## TaPtAl (No. 216)
HSE06 hybrid DFT results
B0: 193 GPa

## Cd4HgS2Se3 (No. 8)
Stillinger-Weber (force field) results
B0: 57 GPa

## RbLi2AcBi2 (No. 12)
SevenNet-l3i5 (machine-learned potential) results
B0: 14 GPa

## K3AuBr2 (No. 71)
MACE-MPA-0 (machine-learned potential) results
B0: 15 GPa